DFT results

perovskite MnRbF3 (Pm-3m, cubic) by HSE06 (remark: in its own antiferromagnetic order) -> magnetization M 0.00 μ_B/atom